DFT results

Calculations on gaseous Co(dmamp)2 (dmamp: 1-dimethylamino-2-methyl-2-propoxo) with ωB97M(2)//PBE0-D3(BJ) yield an energy of the quartet relative to the doublet of 67.4 kJ/mol.

Calculations on gaseous CoCp2 with r2SCAN-D4//PBE0-D3(BJ) (remark: a ground state's spin is unsure) yield an energy of the quartet relative to the doublet of 54.6 kJ/mol.